α-cristobalite SiO2(101) surface with 4.9 single silanol groups per nm², band of the Si-O stretch of OH bonded to Si (2 modes per cell) at the reacting site after the step O-HfBr3* + NH3 → O-HfBr2(NH2)* + HBr (earlier: HfBr4 binds at O-H and loses Br as HBr), 1.6 nm² supercell by HSE06-D3(BJ) (remark: not checked against measurements; the product may have lower forms) => infrared intensity (per cell, field normal to the surface) 59 km/mol
C_i near SiO2/4H-SiC on the polar (0001) and (0001̄) faces (model 3), depth 1.5 Å in 4H-SiC, interface 1, (0001) Si-face 4H-SiC against SiO2, 2 C + 1 Si coordinated (charge +2), 1 C + 3 Si coordinated (charge -2) by DFT-r2SCAN (remark: one site in one model; its depth differs with its charge; the same calculation in HSE06 missed its lab check) => effective correlation energy U (charge -1) 0.58 eV
amorphous In-Ga-Zn-O (In:Ga:Zn = 2:1:2), Zn atom (bonded to 4 O; 3.29 Å from the defect) at two interstitial H from a split H2 (charge 0; as one H on metal and a hydroxyl; the metals nearest to either H are Zn at 1.6 Å, In at 2.7 Å, In at 2.8 Å, Zn at 2.8 Å and In at 3.1 Å) by LAK on r²SCAN geometries (remark: such values missed their lab check; a learned potential made the glass) => quadrupole coupling C_Q of ⁶⁷Zn -19.1 MHz
Nb4N3 (I4/mmm), Bi migration by the vacancy mechanism, on Nb's site, paired with a vacancy of Nb by optB86b-vdW on r²SCAN geometries (remark: the same calculation in r2SCAN missed its lab check) => activation energy of diffusion at a fixed vacancy concentration 3.00 eV
H3O⁺-promoted acid hydrolysis of the Si-Cl bond of the halogen-etched Si model cluster Si(SiH3)3-Cl in water, 6 additional explicit water molecules, 1 M etchant, direct pathway without adduct formation by ωB97M-V/SMD//B3LYP-D4 (remark: this method missed its lab check; probably too high, as the hydronium must stay beside the bond) => Gibbs energy of the reactant complex relative to the separated reactants (25 °C) 29.5 kJ/mol, Gibbs energy of the transition state relative to the separated reactants (Si-O forms, Si-Cl breaks and H transfer, 25 °C) 47.4 kJ/mol, Gibbs energy of the product complex relative to the separated reactants (25 °C) 29.5 kJ/mol
CH3CHCH2 adsorbed on Al/Cu-terminated θ-CuAl2(101) by RPBE//rev-vdW-DF2 (remark: the same calculation in rev-vdW-DF2 missed its lab check) => adsorption energy (negative if bound) 0.34 eV, formation energy (against CH4(g) and H2(g)) 3.38 eV
diffusion of the N self-interstitial along the Σ13 (510)[001] symmetric tilt grain boundary in rock-salt TiN by RPBE (remark: not checked against measurements) => segregation energy from the same defect in bulk TiN (negative if bound) -4.33 eV
monoclinic ZrO2 (P21/c), Cl on O's site next to interstitial F, charge -1, spin 1/2, on the O site with 3 Zr at a mean 2.09 Å, about C1 symmetry, nucleus: F with 3 Zr at 2.14 to 2.56 Å and 1 O at 2.29 Å, part of the defect, 3.37 Å from the atom with the most spin by DFT-HSE06 (remark: in a test radical the isotropic part was over 25% off the all-electron value) => isotropic ¹⁹F hyperfine coupling a 18.8 MHz, axial ¹⁹F hyperfine coupling b (A∥ = a + 2b) 5.41 MHz
the reaction WO2Cl2* → WOCl2* + O* on Si-terminated tetragonal WSi2(112) precovered with 18.5 W per nm², 1.24 nm² cell by harmonic transition-state theory on rev-vdW-DF2 (remark: this method missed its lab check on clean surfaces' barriers; the surface itself rearranges; an adsorbed state may be short-lived; it may split as it lands; the barrier may be too high, as the path starts above the reactants' lowest state; the layer is metastable; only an estimate, as no saddle converged; may be too fast, as any rise to the separated fragments isn't counted; further bonds break past the saddle) => log10 of the forward rate constant in s⁻¹ (200 °C) 0.8, log10 of the forward rate constant in s⁻¹ (300 °C) 3.0, log10 of the forward rate constant in s⁻¹ (400 °C) 4.5
SiCl4 adsorbate on RhSi(011) in the MnP structure type (axis setting b < a < c), Si-terminated and precovered with 20.2 Rh atoms per nm², 1.58 nm² surface supercell by rev-vdW-DF2 (remark: this method missed its lab check on clean surfaces) => adsorption energy (negative if bound) -0.82 eV
non-crystalline In-Zn oxide of metal composition In:Zn = 5:1, In atom (bonded to 6 O; 3.56 Å from the defect) at an O vacancy holding two H (charge +2; as one H on metal and a hydroxyl; the missing O was bonded to 3 In; nearest metals In at 2.0 Å, In at 2.1 Å, In at 2.3 Å, Zn at 3.4 Å and In at 3.6 Å) by LAK on r²SCAN geometries (remark: such values missed their lab check, which had only other elements; a learned potential made the glass) => quadrupole coupling C_Q of ¹¹⁵In -280 MHz
otherwise unpassivated InSb(110) surface, reaction H2(g) + CH3* → H* + CH4(g) (exchange with a surface group; the molecule's H atom bonds to the surface group's C atom, and the rest of the molecule stays on the surface) at a surface In atom, H on an adjacent Sb, 1.80 nm² surface cell by transition-state theory on RPBE//r²SCAN+rVV10 (remark: not checked against measurements) => log10 of the rate of crossing the barrier in s⁻¹ (from the gas at 1 Torr, per free site, 300 °C) -10.0, log10 of the rate of crossing the barrier in s⁻¹ (from the gas at 1 Torr, per free site, 400 °C) -8.1, log10 of the rate of crossing the barrier in s⁻¹ (from the gas at 1 Torr, per free site, 500 °C) -6.6
wurtzite AlN (P63mc), nearest-neighbor S_N–Vac_Al pair, charge -1, spin 1/2, about C1 symmetry, nucleus: N with 3 Al at 1.87 to 1.89 Å, with the most spin by r²SCAN on HSE06 geometries => quadrupole coupling eQVzz/h of ¹⁴N 5.22 MHz, net spin on the atom (in its Voronoi cell) 0.795 electrons
bare monoclinic WO3(001), ordered monolayer of C6H6O (R-OH → RO* + H*, R = phenyl, H* on a surface anion), 3.69 molecules per nm², 2 per cell by rev-vdW-DF2 (remark: this kind of calculation missed its lab check; such changes were mostly too negative; protons moved, so the layer isn't quite the equation's product) => change in work function on coating (the step in the vacuum level, with no band bending) -1.29 eV
NiAl (Pm-3m), dissolved Cr, chemical-potential range limited by precipitation of the pure elements or by vacancies forming spontaneously, without other compounds as competing phases by RPBE on r²SCAN geometries (remark: the same calculation in r2SCAN missed its lab check; this route is in doubt) => equilibrium activation energy of diffusion by Ni vacancies, from its most stable site (Ni-rich) 4.69 eV, equilibrium activation energy of diffusion by Ni vacancies, from its most stable site (Al-rich) 2.39 eV
amorphous In-Ga-Zn-O (In:Ga:Zn = 1:2:1), O atom (bonded to 1 In, 1 Ga and 1 Zn; 3.73 Å from the defect) at interstitial H (charge +1; as a hydroxyl; nearest metals Ga at 2.3 Å, In at 2.6 Å, Ga at 2.8 Å, Ga at 2.8 Å and Ga at 2.9 Å) by HSE06 on r²SCAN geometries (remark: such values missed their lab check; a learned potential made the glass) => quadrupole coupling C_Q of ¹⁷O 5.69 MHz
amorphous Ga-Zn oxide (Ga:Zn = 1:5), O atom (bonded to 1 Ga and 2 Zn; 2.73 Å from the defect) at interstitial H (charge +1; as a hydroxyl; nearest metals Zn at 2.5 Å, Ga at 2.5 Å, Zn at 2.5 Å, Zn at 2.6 Å and Zn at 2.7 Å) by DFT-r2SCAN (remark: such values missed their lab check; a learned potential made the glass) => quadrupole coupling C_Q of ¹⁷O 5.10 MHz, field-gradient asymmetry η 0.82
α-Al2O3 (R-3c), C on Al's site next to La on Al's site, in its lowest form at each charge by DFT-HSE06 (remark: the supercell may bias an open shell's anisotropy; not checked against measurements) => transition level above the valence band top at a hydrostatic volume change of -1.5% (+2/+1) 1.148 eV, transition level above the valence band top at a hydrostatic volume change of +1.5% (+2/+1) 1.117 eV, transition level above the valence band top at -2% biaxial strain in the (001) plane (+2/+1) 1.210 eV, transition level above the valence band top at +2% biaxial strain in the (001) plane (+2/+1) 0.858 eV, transition level above the valence band top at -1% strain under uniaxial stress along [100] in the most favourable orientation (+2/+1) 1.181 eV, transition level above the valence band top at +1% strain under uniaxial stress along [100] in the most favourable orientation (+2/+1) 1.081 eV
ordered Hf0.5Zr0.5O2 (Pc), nearest-neighbor W_Hf–Vac_O pair, polar orthorhombic phase, Hf and Zr in alternate (001) planes, charge +3, spin 1/2, on the O site with 2 Hf and 2 Zr at a mean 2.19 Å, about C1 symmetry, nucleus: O with 1 W at 1.98 Å and 2 Zr at 2.08 to 2.21 Å, 1.98 Å from the atom with the most spin by r²SCAN on HSE06 geometries => net spin on the atom (in its Voronoi cell) 0.061 electrons
a 5-atom Mg cluster on Ta(110), lowest form found, unreacted with the surface by r²SCAN+rVV10 (remark: this method missed its lab check; a larger cell may hold a lower, longer shape) => energy to detach one atom as an isolated adatom 0.01 eV
tin-doped GaSb (F-43m) with a dopant concentration of 5.5×10²⁰ atoms/cm³ (3.12% of the antimony replaced), regular array of uncharged dopant atoms, r2SCAN+rVV10-optimized cell of the undoped host, spin-orbit effects omitted by DFT-r2SCAN (remark: not checked against measurements) => band velocity relative to the undoped band's (corrected for the array's band folding, at the Fermi surface) 1.01, spectral weight kept by the unfolded band (at the Fermi surface) 93 %, share of the band on Sn (at the Fermi surface) 4.6 %, share of the band on the replaced atom before doping (at the Fermi surface) 2.4 %
Mo (Im-3m), cleavage through a sheet of Au on Mo sites in the (100) plane, gold sheet concentration 2.52/nm², equivalent to 1 in every 4 primitive planar cells, neutral supercell, split at an interlayer distance of 1.58 Å by DFT-r2SCAN (remark: r2SCAN probably overstates the clean faces' magnetism) => rigid separation energy (at a rigid opening of 0.25 Å) 0.347 J/m², rigid separation energy (at a rigid opening of 0.45 Å) 0.954 J/m², rigid separation energy (at a rigid opening of 0.65 Å) 1.675 J/m², rigid separation energy (at a rigid opening of 0.9 Å) 2.571 J/m², rigid separation energy (at a rigid opening of 1.4 Å) 4.055 J/m², rigid separation energy (at a rigid opening of 2.2 Å) 5.401 J/m²
chlorine-assisted abstraction CH3CH2OH* + Cl* → CH3CH2O* + HCl* on Ir(111) precovered with 7.8 Cl per nm², 1.03 nm² surface supercell by optB88-vdW//rev-vdW-DF2 (remark: not checked against measurements; the layer rearranges into a higher form than its reference, and a lower one may exist; the search may have missed a lower arrangement of the layer) => reaction energy (each species adsorbed separately) 0.96 eV
glassy GeSe2, reaction Se-Se + HBr → Se-Br + H-Se of one molecule with one Se-Se bond, lowest identified by screening such bonds by r²SCAN on r²SCAN+rVV10 geometries (remark: barely checked against measurements; a learned potential made the glass; probably about 0.2 eV too low, to judge by coupled cluster on molecules) => transition-state energy (relative to the free gas and the empty glass) 0.97 eV